DFT results

RuRh2Pt (space group P4/mmm) was studied in r2SCAN, where its unscreened plasma energy of free electrons equals 7.79 eV, its least unscreened plasma energy over polarisations equals 6.74 eV, its lowest plasmon equals 9.06 eV, its plasmonic quality −ε1/ε2 at 633 nm equals 1.0, its sunlight absorbed by an opaque piece equals 18 % and its daylight through a 10 nm film equals 10 %.
CaCr₂S₄ (space group Imma) was studied in r2SCAN, where its effective density of valence states at 300 K equals 1.3e+20 per cm³, its distance to the next valence band of its spin equals 0.07 eV and its distance to the valence top of the other spin equals 0.13 eV.